Computed values

compound  symmetry  system  theory  remark  result
WMoS3Se  -  2D form  TM  -  calculated widest gap near the Fermi level 1.605 eV; calculated gap between filled and empty levels 1.605 eV
PtPb2  I4/mcm  (100)-oriented surface, 7.0 Å slab  SOGGA  doubtful: it includes the strain energy of another functional's geometry  surface energy 0.52 J/m²
hexagonal CsVCl3  P63/mmc  (11-20)-oriented surface, 10.8 Å slab  HSEsol  not the ground state  electron affinity 2.06 eV
TiAlNb2C4  P-1  neutral Ti vacancy, 32-atom cell, from the pure elements  HSE06  doubtful: it includes the strain energy of another functional's geometry  formation energy 8.31 eV